amorphous indium gallium zinc oxide with an atomic ratio of In:Ga:Zn = 1:3:2, In atom (bonded to 5 O at 2.05 to 2.32 Å), quenched structure 7, no defects by r²SCAN (remark: such values missed their lab check, which had only other elements; a learned potential made the glass) -> ¹¹⁵In quadrupolar coupling constant C_Q -349 MHz, asymmetry parameter η of the electric field gradient tensor 0.34
amorphous indium gallium zinc oxide with an atomic ratio of In:Ga:Zn = 5:1:3, In atom (bonded to 5 O at 2.09 to 2.22 Å), quenched structure 3, no defects by r²SCAN with semicore states (remark: such values missed their lab check, which had only other elements; a learned potential made the glass; the sign means little, as η is near 1) -> ¹¹⁵In quadrupolar coupling constant C_Q -167 MHz
amorphous In-Zn oxide (In:Zn = 1:1), In atom (bonded to 5 O; 2.07 Å from the defect) at an O vacancy (charge +2; the missing O was bonded to 1 In and 3 Zn; nearest metals Zn at 1.9 Å, In at 2.1 Å, Zn at 2.2 Å, Zn at 3.1 Å and Zn at 3.2 Å) by LAK on r²SCAN geometries (remark: such values missed their lab check, which had only other elements; a learned potential made the glass) -> ¹¹⁵In quadrupolar coupling constant C_Q -317 MHz
amorphous indium gallium zinc oxide with an atomic ratio of In:Ga:Zn = 1:1:2, In atom (bonded to 5 O; to 6 O without the defect; 3.95 Å from the defect) at an O vacancy (charge +2; the missing O was bonded to 1 In, 1 Ga and 2 Zn; nearest metals Zn at 2.4 Å, In at 2.4 Å, Zn at 2.6 Å, Ga at 2.8 Å and Ga at 3.6 Å) by LAK on r²SCAN geometries (remark: such values missed their lab check, which had only other elements; a learned potential made the glass; includes a lasting rearrangement of the glass) -> ¹¹⁵In quadrupolar coupling constant C_Q -192 MHz
In2O3 in the amorphous state, In atom (bonded to 5 O; 2.79 Å from the defect) at interstitial H (charge -1; as H on metal; nearest metals In at 1.8 Å, In at 2.2 Å, In at 2.8 Å, In at 3.4 Å and In at 3.5 Å) by LAK on r²SCAN geometries (remark: such values missed their lab check, which had only other elements; a learned potential made the glass; usually not the lowest form at this charge) -> ¹¹⁵In quadrupolar coupling constant C_Q 150 MHz
amorphous In-Ga-Zn oxide (In:Ga:Zn = 4:1:1), In atom (bonded to 6 O; 3.96 Å from the defect) at an O vacancy holding one H (charge +1; as H on metal; the missing O was bonded to 2 In and 2 Ga; nearest metals Ga at 1.8 Å, Ga at 2.0 Å, In at 2.3 Å, In at 2.4 Å and Ga at 3.4 Å) by r²SCAN (remark: such values missed their lab check, which had only other elements; a learned potential made the glass) -> ¹¹⁵In quadrupolar coupling constant C_Q 208 MHz, asymmetry parameter η of the electric field gradient tensor 0.86
amorphous indium zinc oxide with an atomic In:Zn ratio of 1:2, In atom (bonded to 6 O at 2.06 to 2.60 Å), quenched structure 1, no defects by r²SCAN (remark: such values missed their lab check, which had only other elements; a learned potential made the glass) -> ¹¹⁵In quadrupolar coupling constant C_Q -302 MHz, asymmetry parameter η of the electric field gradient tensor 0.05
amorphous In-Ga-Zn oxide (In:Ga:Zn = 2:1:1), In atom (bonded to 4 O; to 5 O without the defect; 2.70 Å from the defect) at an O vacancy holding two H (charge +2; as one H on metal and a hydroxyl; the missing O was bonded to 4 In; nearest metals In at 2.0 Å, In at 2.3 Å, In at 2.4 Å, In at 2.7 Å and In at 3.6 Å) by LAK on r²SCAN geometries (remark: such values missed their lab check, which had only other elements; a learned potential made the glass) -> ¹¹⁵In quadrupolar coupling constant C_Q -251 MHz
amorphous In-Ga-Zn oxide (In:Ga:Zn = 4:2:3), In atom (bonded to 4 O at 2.04 to 2.15 Å), defect-free, quenched sample 4 by LAK on r²SCAN geometries (remark: such values missed their lab check, which had only other elements; a learned potential made the glass) -> ¹¹⁵In quadrupolar coupling constant C_Q -210 MHz
amorphous InGaZnO4 (cooled at 270 K/ps), In atom (bonded to 5 O and 1 H; to 5 O without the defect; 2.06 Å from the defect) at interstitial H (charge -1; as H on metal; nearest metals Zn at 1.6 Å, In at 2.1 Å, Ga at 2.3 Å, Ga at 2.9 Å and Ga at 3.0 Å) by r²SCAN (remark: such values missed their lab check, which had only other elements; a learned potential made the glass; usually not the lowest form at this charge; the sign means little, as η is near 1) -> ¹¹⁵In quadrupolar coupling constant C_Q 125 MHz, asymmetry parameter η of the electric field gradient tensor 0.96
amorphous indium gallium zinc oxide with an atomic ratio of In:Ga:Zn = 10:1:1, In atom (bonded to 6 O; 2.84 Å from the defect) at interstitial H (charge -1; as a hydroxyl; nearest metals In at 2.6 Å, Ga at 2.7 Å, In at 2.7 Å, In at 2.7 Å and In at 2.8 Å) by HSE06 on r²SCAN geometries (remark: such values missed their lab check, which had only other elements; a learned potential made the glass; it may ionize in a larger cell; metals trap two of the electrons, and in HSE06 such forms are almost never as stable as charge +1) -> ¹¹⁵In quadrupolar coupling constant C_Q 235 MHz
amorphous indium gallium zinc oxide with an atomic ratio of In:Ga:Zn = 1:1:4, In atom (bonded to 5 O; 2.83 Å from the defect) at interstitial H (charge +1; as a hydroxyl; nearest metals Ga at 2.5 Å, Zn at 2.5 Å, Zn at 2.6 Å, Zn at 2.7 Å and In at 2.8 Å) by r²SCAN (remark: such values missed their lab check, which had only other elements; a learned potential made the glass) -> ¹¹⁵In quadrupolar coupling constant C_Q 191 MHz, asymmetry parameter η of the electric field gradient tensor 0.84
amorphous indium gallium oxide with an atomic In:Ga ratio of 3:1, In atom (bonded to 6 O; 3.60 Å from the defect) at an O vacancy (charge +2; the missing O was bonded to 3 In; nearest metals In at 2.2 Å, In at 2.3 Å, In at 2.3 Å, In at 3.6 Å and In at 3.6 Å) by r²SCAN (remark: such values missed their lab check, which had only other elements; a learned potential made the glass) -> ¹¹⁵In quadrupolar coupling constant C_Q 183 MHz, asymmetry parameter η of the electric field gradient tensor 0.85
amorphous indium zinc oxide with an atomic In:Zn ratio of 5:1, In atom (bonded to 5 O at 2.08 to 2.28 Å) (the lower in coupling of 2 such), quenched structure 1, no defects by HSE06 on r²SCAN geometries (remark: such values missed their lab check, which had only other elements; a learned potential made the glass) -> ¹¹⁵In quadrupolar coupling constant C_Q -281 MHz
amorphous indium gallium oxide with an atomic In:Ga ratio of 2:1, In atom (bonded to 6 O; 3.49 Å from the defect) at an O vacancy holding two H (charge 0; as two H on metals; the missing O was bonded to 4 In; nearest metals In at 2.1 Å, In at 2.2 Å, In at 2.6 Å, In at 2.6 Å and In at 3.5 Å) by r²SCAN (remark: such values missed their lab check, which had only other elements; a learned potential made the glass) -> ¹¹⁵In quadrupolar coupling constant C_Q -86 MHz, asymmetry parameter η of the electric field gradient tensor 0.34
amorphous indium gallium oxide with an atomic In:Ga ratio of 1:1, In atom (bonded to 5 O; 3.85 Å from the defect) at an O vacancy (charge 0; the missing O was bonded to 2 In and 1 Ga; nearest metals Ga at 1.5 Å, In at 1.7 Å, In at 2.7 Å, Ga at 3.1 Å and Ga at 3.2 Å) by HSE06 on r²SCAN geometries (remark: such values missed their lab check, which had only other elements; a learned potential made the glass) -> ¹¹⁵In quadrupolar coupling constant C_Q -199 MHz
amorphous indium gallium zinc oxide with an atomic ratio of In:Ga:Zn = 2:2:1, In atom (bonded to 5 O at 2.05 to 2.15 Å), quenched structure 8, no defects by r²SCAN (remark: such values missed their lab check, which had only other elements; a learned potential made the glass; the sign means little, as η is near 1) -> ¹¹⁵In quadrupolar coupling constant C_Q 214 MHz, asymmetry parameter η of the electric field gradient tensor 0.93
amorphous indium gallium zinc oxide with an atomic ratio of In:Ga:Zn = 3:1:2, In atom (bonded to 5 O; 3.62 Å from the defect) at an O vacancy (charge +2; the missing O was bonded to 4 In; nearest metals In at 2.0 Å, In at 2.3 Å, In at 2.4 Å, In at 2.4 Å and Ga at 3.3 Å) by r²SCAN (remark: such values missed their lab check, which had only other elements; a learned potential made the glass; includes a lasting rearrangement of the glass) -> ¹¹⁵In quadrupolar coupling constant C_Q -84 MHz, asymmetry parameter η of the electric field gradient tensor 0.83
amorphous indium gallium zinc oxide with an atomic ratio of In:Ga:Zn = 2:1:2, In atom (bonded to 4 O at 2.02 to 2.12 Å), quenched structure 2, no defects by HSE06 on r²SCAN geometries (remark: such values missed their lab check, which had only other elements; a learned potential made the glass; the sign means little, as η is near 1) -> ¹¹⁵In quadrupolar coupling constant C_Q -217 MHz
amorphous In-Zn oxide (In:Zn = 1:3), In atom (bonded to 6 O; to 5 O without the defect; 3.85 Å from the defect) at an O vacancy holding one H (charge +1; as H on metal; the missing O was bonded to 1 In and 3 Zn; nearest metals Zn at 1.9 Å, Zn at 2.0 Å, In at 2.3 Å, Zn at 2.4 Å and Zn at 3.1 Å) by HSE06 on r²SCAN geometries (remark: such values missed their lab check, which had only other elements; a learned potential made the glass) -> ¹¹⁵In quadrupolar coupling constant C_Q 281 MHz
amorphous indium gallium zinc oxide with an atomic ratio of In:Ga:Zn = 5:1:6, In atom (bonded to 6 O; 3.95 Å from the defect) at interstitial H (charge -1; as H on metal; nearest metals Zn at 1.7 Å, Zn at 1.8 Å, Zn at 2.7 Å, Zn at 3.1 Å and Zn at 3.2 Å) by HSE06 on r²SCAN geometries (remark: such values missed their lab check, which had only other elements; a learned potential made the glass; usually not the lowest form at this charge) -> ¹¹⁵In quadrupolar coupling constant C_Q 310 MHz
amorphous indium gallium zinc oxide with an atomic ratio of In:Ga:Zn = 1:2:1, In atom (bonded to 6 O at 2.10 to 2.46 Å), quenched structure 4, no defects by r²SCAN with semicore states (remark: such values missed their lab check, which had only other elements; a learned potential made the glass) -> ¹¹⁵In quadrupolar coupling constant C_Q -233 MHz
amorphous indium gallium oxide with an atomic In:Ga ratio of 1:2, In atom (bonded to 5 O at 2.06 to 2.34 Å), quenched structure 1, no defects by r²SCAN with semicore states (remark: such values missed their lab check, which had only other elements; a learned potential made the glass) -> ¹¹⁵In quadrupolar coupling constant C_Q -193 MHz